Simulation summary

- AlN (P-6m2): PBEsol energy relative to wurtzite 767.9 meV atom⁻¹
- AlSb (aluminum antimonide): PBEsol energy relative to wurtzite -5.58 meV atom⁻¹
- GaP (gallium phosphide): r²SCAN (remark: doubtful: it includes the strain energy of another functional's geometry) energy relative to wurtzite -10.27 meV atom⁻¹
- zinc-blende AlP (F-43m, no. 216): GFN1-xTB (tight binding) energy relative to wurtzite -4.44 meV atom⁻¹
- δ-WN: SCAN (remark: doubtful: it includes the strain energy of another functional's geometry) energy relative to wurtzite -22.64 meV atom⁻¹
- InN (indium nitride) (P6_3/mmc, no. 194): TPSS energy relative to wurtzite 282.1 meV atom⁻¹
- WC-type NbN (P-6m2): r2SCAN+rVV10 (remark: doubtful: it includes the strain energy of another functional's geometry) energy relative to wurtzite -451.4 meV atom⁻¹
- BP (P-6m2, no. 187), started as WC type: AM05 (remark: doubtful: it includes the strain energy of another functional's geometry) energy relative to wurtzite 1188 meV atom⁻¹
- SiC (P6_3/mmc, no. 194): PET-MAD-S 1.6 (machine-learned potential) energy relative to wurtzite 876.5 meV atom⁻¹
- CdS (cadmium sulfide) (P6_3/mmc, no. 194): r2SCAN+D3(BJ) energy relative to wurtzite 98.80 meV atom⁻¹
- B3 MgO: rigid-ion Morse (force field) energy relative to wurtzite 23.48 meV atom⁻¹
- rock-salt ZnO: MACE-MPA-0 (machine-learned potential) energy relative to wurtzite 137.9 meV atom⁻¹
- CdTe (cadmium telluride): PET-OMat-S (machine-learned potential) (remark: doubtful: it includes the strain energy of another functional's geometry) energy relative to wurtzite -0.65 meV atom⁻¹
- rock-salt GaN (Fm-3m, no. 225): GFN1-xTB (tight binding) energy relative to wurtzite 381.6 meV atom⁻¹
- TaN (tantalum nitride) (P6_3/mmc, no. 194): SCAN (remark: doubtful: it includes the strain energy of another functional's geometry) energy relative to wurtzite -158.8 meV atom⁻¹
- BN (P6_3/mmc, no. 194): AM05 energy relative to wurtzite 1672 meV atom⁻¹
- ZnTe (zinc telluride): SevenNet-l3i5 (machine-learned potential) energy relative to wurtzite -10.61 meV atom⁻¹
- ordered Sn0.5Ge0.5 (P6_3/mmc, no. 194): revPBE (remark: doubtful: it includes the strain energy of another functional's geometry) energy relative to wurtzite 174.4 meV atom⁻¹
- AuS (gold sulfide) (Fm-3m, no. 225): PBE (remark: doubtful: it includes the strain energy of another functional's geometry) energy relative to wurtzite -9.99 meV atom⁻¹
- rock-salt InAs (Fm-3m, no. 225): PBEsol (remark: doubtful: it includes the strain energy of another functional's geometry) energy relative to wurtzite 120.7 meV atom⁻¹
- InSb (P63/mmc): WC (remark: doubtful: it includes the strain energy of another functional's geometry) energy relative to wurtzite 95.14 meV atom⁻¹
- zinc-blende CuCl, started as R3m: PBEsol energy relative to wurtzite -0.64 meV atom⁻¹
- zinc-blende Si0.5Ge0.5: SevenNet-l3i5 (machine-learned potential) energy relative to wurtzite -14.68 meV atom⁻¹
- wurtzite MgTe, started as Cmc21: PBEsol energy relative to wurtzite 0.00 meV atom⁻¹